DFT results

At the r²SCAN level, the nearest metal to an H on metal at an O vacancy holding two H (charge 0) in Ga2O3 in the amorphous phase (remark: such values missed their lab check; a learned potential made the glass) shows a size of the quadrupole coupling C_Q of ⁷¹Ga (mean over 16 sites where that is Ga) of 21.8 MHz, a size of the quadrupole coupling C_Q of ⁷¹Ga (lowest of 16 sites where that is Ga) of 4.6 MHz, a size of the quadrupole coupling C_Q of ⁷¹Ga (highest of 16 sites where that is Ga) of 40.3 MHz, a scatter (1σ) of the size of the quadrupole coupling C_Q of ⁷¹Ga (over 16 sites where that is Ga) of 10.4 MHz, a size of the quadrupole coupling C_Q of ⁷¹Ga (mean over the 7 sites where it's bonded to 3 O and 1 H) of 22.1 MHz and a size of the quadrupole coupling C_Q of ⁷¹Ga (mean over the 7 sites where it's bonded to 4 O and 1 H) of 23.6 MHz.
According to HSE06 on r2SCAN geometries, the metal atom (of those within 4 Å) whose 1s level changes most at interstitial H (charge +1) in amorphous indium gallium oxide with an atomic In:Ga ratio of 2:1 (remark: such values missed their lab check; a learned potential made the glass; some sites include a lasting rearrangement of the glass) has a size of the quadrupole coupling C_Q of ⁷¹Ga (mean over the 3 sites where it's bonded to 6 O) of 24.9 MHz.